At the r2SCAN+rVV10 level, YAuTe2 (Cm) shows a m* of holes at 5° from the normal to (100) of 0.23 m0, an effective mass of holes in the b direction of 0.88 m0 and a m$_h$ at 5° to [001] of 3.1 m0.
According to r²SCAN, Sr$_2$Ag$_3$ZnIn$_4$ (#115) has an In 5p electron count per atom (filled states) of 2.7 and a centre of gravity of the occupied In 5p states with respect to the Fermi energy of -2.22 eV.
At the r²SCAN level, Hf$_4$Co$_4$Ge$_7$ (#139) shows an enthalpy of formation of -0.5 eV per atom.
At the r2SCAN+rVV10 level, AgBi (#11) shows a minimum Ag–Ag interatomic distance of 2.83 Å and a nearest-neighbour bond length d(Ag–Bi) of 2.95 Å.
At the r²SCAN level, HfNi$_2$Sn$_2$ (#129) shows a DOS(E$_F$) (with SOC) of 0.35 per eV per atom.
According to r²SCAN, ZrV2Pd4As4 (Pm) has a magnetization M of 0.0 μ_B/atom.
At the r²SCAN level, La2ZrPt3Ge4 (P-4m2) shows a shear modulus G of 40.3 GPa, a tensile modulus of 109 GPa, a Poisson's ratio (μ) of 0.35, a theoretical density of 10.1 g/cm^3, a bulk modulus of elasticity of 124 GPa and an A$_U$ of 0.01.
According to r²SCAN, TlRuF$_6$ (#166) has an enthalpy of formation of -2.1 eV per atom.
At the r²SCAN level, Hf$_7$B$_4$C$_4$ (#71) shows a CIELAB lightness of 74, an a* coordinate in CIELAB color space of -2, a b* (CIELAB color) of 0.00 and a CIELAB chroma of 2.
According to r²SCAN, huntite-type YAB has a shear modulus G of 91.6 GPa, a tensile modulus of 239 GPa, a Poisson's ratio (μ) of 0.31, a theoretical density of 3.74 g/cm^3, a bulk modulus of elasticity of 196 GPa and an A$_U$ of 0.79. When it is measured, the density is 3.72 g/cm³ (huntite type, single crystal).
At the r2SCAN+rVV10 level, CsRbNaAs (#164) shows a Cs 5p electron count per atom (filled states) of 5.9, an occupied Cs 5p band centre relative to the VBM of -9.62 eV, a Rb 4p electron count per atom (filled states) of 6.0, an occupied Rb 4p band centre relative to the VBM of -12.02 eV, an As 4s electron count per atom (filled states) of 1.8 and an occupied As 4s band centre relative to the VBM of -8.36 eV.
According to r²SCAN, Mg$_3$Rh$_2$Pt (#164) has a density of electronic states at ε$_F$ of 0.38 per eV per atom.
At the r²SCAN level, MoRh$_5$Pt$_6$ (#71) shows a Mo 4d electron count per atom (filled states) of 5.0, a centre of gravity of the occupied Mo 4d states with respect to the Fermi energy of -3.57 eV, a Rh 4d electron count per atom (filled states) of 8.2, a centre of gravity of the occupied Rh 4d states with respect to the Fermi energy of -2.74 eV, a Pt 5d electron count per atom (filled states) of 8.8 and a centre of gravity of the occupied Pt 5d states with respect to the Fermi energy of -3.99 eV.
According to r2SCAN + spin-orbit coupling, Ca$_2$MnFeO$_5$ (#62) has a magnetic anisotropy constant K of 0.82 MJ/m³ and a magnetic anisotropy energy (MAE) of 0.28 meV per magnetic atom.
According to r²SCAN, KPbGaF$_6$ (#149) has a gallium electric field gradient (V$_{zz}$) of 0.93 ×10²¹ V/m², an asymmetry parameter η of the Ga EFG tensor of 0.00, a Ga NQCC (absolute value) of 3.86 MHz, a max. NQR freq. (Ga) of 1.93 MHz, a fluorine electric field gradient (V$_{zz}$) of 8.11 ×10²¹ V/m² and an asymmetry parameter η of the F EFG tensor of 0.46.
According to r²SCAN, Hf4C2SbS (P-6m2) has an average Bader charge of Hf of 1.77 e, an average Bader charge of C of -2.28 e, an average Bader charge of Sb of -1.11 e and an average Bader charge of S of -1.43 e.
At the r2SCAN+rVV10 level, Bi$_3$S$_4$ (#166) shows a calculated band gap with SOC of 0.00 eV.
At the r²SCAN level, Hf$_3$Mn$_2$Ir (#123) shows a DOS(E$_F$) (with SOC) of 0.59 per eV per atom and a spin-orbit-corrected cohesive energy E$_{coh}$ of 5.54 eV per atom.
At the r²SCAN level, Ca$_2$BiIrO$_8$ (#65) shows an O 2p electron count per atom (filled states) of 4.9 and an occupied O 2p band centre relative to the VBM of -2.34 eV.
At the HSE level, KNaTl$_2$I$_4$ (#10) shows a calculated band gap of 3.5 eV.
At the r2SCAN+U level, cobalt dioxide (CoO$_2$) (#60) shows a ⟨V$_{Bader}$⟩(Co) of 6.7 Å³ and a ⟨V$_{Bader}$⟩(O) of 9.3 Å³.
At the r²SCAN level, YRuRh$_2$C (#123) shows an Y 4d electron count per atom (filled states) of 2.0, a centre of gravity of the occupied Y 4d states with respect to the Fermi energy of -2.80 eV, a Ru 4d electron count per atom (filled states) of 7.2, a centre of gravity of the occupied Ru 4d states with respect to the Fermi energy of -2.26 eV, a Rh 4d electron count per atom (filled states) of 8.1 and a centre of gravity of the occupied Rh 4d states with respect to the Fermi energy of -2.82 eV.
According to r2SCAN+rVV10, FrInBi$_2$ (#15) has an average Bader charge of Fr of 0.70 e, an average Bader charge of In of 0.18 e and an average Bader charge of Bi of -0.44 e.
At the r²SCAN level, MnNi$_5$ (#8) shows a spontaneous magnetization of 1.28 T and a spin polarization at the Fermi level of -68 %.